Simulation summary

Σ67 (776)[1-10] symmetric tilt grain boundary in bcc Ta by LAK + Landauer transport (remark: the same calculation in r2SCAN missed its lab check; may depend on the cell's size) -> Sharvin-corrected specific resistance 0.994 fΩ m², electron reflection coefficient R (mean) 61.9 %, Landauer conductance divided by cross-sectional area 0.6224 ×10¹⁵ S/m²
the asymmetric 67° grain boundary (-1 3 -1)/(-2 0 1) in C54 TiSi2, with a the shortest axis and c the longest by PBEsol + Landauer transport (remark: the same calculation in r2SCAN missed its lab check on pure metals' clean boundaries; a form of nearly equal energy has another resistance) -> Sharvin-corrected specific resistance 2.03 fΩ m², electron reflection coefficient R (mean), (-1 3 -1) side incidence 55.1 %, electron reflection coefficient R (mean), (-2 0 1) side incidence 58.2 %, Landauer conductance divided by cross-sectional area 0.2788 ×10¹⁵ S/m²
FCC Cu (111) / R-3m CaSi2 (11-20) heterostructure, stacking from bottom to top, 12:1 coincidence cell, strain ≤ 1.4%, close-packed rows rotated by 1° from one crystal to the next by LAK + Landauer transport (remark: the same calculation in r2SCAN missed its lab check on sharp joins of pure metals; an idealized interface; sensitive to the cell, as the crystal has few channels) -> Sharvin-corrected specific resistance 7.82 fΩ m², R̄ (incident from bottom Cu) 92.0 %, R̄ (incident from the upper CaSi2) 46.9 %, Landauer conductance divided by cross-sectional area 0.08880 ×10¹⁵ S/m²
metal-to-metal interface of bcc W(110) with an interfacial N dose of 3.5 × 10¹⁴ at/cm², layers listed bottom to top, close-packed directions aligned by PBEsol + spin-orbit coupling + Landauer transport (remark: the same calculation in r2SCAN missed its lab check on sharp joins of pure metals; an idealized interface) -> Sharvin-corrected specific resistance 0.797 fΩ m², electron reflection coefficient R (mean) 37.3 %, Landauer conductance divided by cross-sectional area 0.4678 ×10¹⁵ S/m²
the (41-54) twin boundary in hcp Ru by LAK + Landauer transport (remark: the same calculation in r2SCAN missed its lab check) -> Sharvin-corrected specific resistance 0.632 fΩ m², electron reflection coefficient R (mean) 50.5 %, Landauer conductance divided by cross-sectional area 0.7991 ×10¹⁵ S/m²
fcc Ir(001)/N/fcc Ir(001) junction with 6.8 N atoms per nm², layers listed bottom to top, close-packed directions aligned by PBEsol + Landauer transport (remark: the same calculation in r2SCAN missed its lab check on sharp joins of pure metals; an idealized interface) -> Sharvin-corrected specific resistance 0.527 fΩ m², electron reflection coefficient R (mean) 51.8 %, Landauer conductance divided by cross-sectional area 0.9826 ×10¹⁵ S/m²
Σ99 (557)[1-10] symmetric tilt grain boundary in fcc Au by PBEsol + Landauer transport (remark: the same calculation in r2SCAN missed its lab check; a lower structure may exist; may depend on the cell's size; the boundary changed form in its last relaxation) -> Sharvin-corrected specific resistance 0.219 fΩ m², electron reflection coefficient R (mean) 15.7 %, Landauer conductance divided by cross-sectional area 0.7138 ×10¹⁵ S/m²
Σ27 (552)[1-10] symmetric tilt grain boundary in CsCl-type RuAl by LDA + Landauer transport (remark: the same calculation in r2SCAN missed its lab check on pure metals' clean boundaries; its magnetic state is unsure) -> Sharvin-corrected specific resistance 1.25 fΩ m², electron reflection coefficient R (mean) 63.3 %, Landauer conductance divided by cross-sectional area 0.5054 ×10¹⁵ S/m²